- CaRu<sub>2</sub>Ga<sub>3</sub> (Cmcm): r2SCAN meta-GGA V<sub>zz</sub> at the Ca nucleus -2.77 ×10²¹ V/m², calcium electric field gradient (EFG) asymmetry parameter 0.57, absolute value of eQV_zz/h at the calcium nucleus 2.74 MHz, Ca NQR frequency ν<sub>NQR</sub> (highest line) 0.566 MHz, V<sub>zz</sub> at the Ru nucleus -10.2 ×10²¹ V/m², ruthenium electric field gradient (EFG) asymmetry parameter 0.00
- SrLaAuTe<sub>2</sub>S (Cmcm): r²SCAN+rVV10 La 5d PDOS per atom integrated over occupied states 2.0, La 4f PDOS per atom integrated over occupied states 0.2, occupied La 4f band center relative to the valence band maximum -1.49 eV, Au 5d PDOS per atom integrated over occupied states 9.7, occupied Au 5d band center relative to the valence band maximum -3.98 eV, Te 5s PDOS per atom integrated over occupied states 1.8